Calculated properties

With PET-OMat-S (machine-learned potential), we obtain for the (110) surface of MgWRh2 (space group P4/mmm) (6.1 Å film) a surface energy per unit area of 2.08 J m-2.

With HSE06, we obtain for Cd2P3PbSbSn (space group P1) (remark: doubtful: it includes the strain energy of another functional's geometry) a formation energy per atom of -0.02 eV per atom.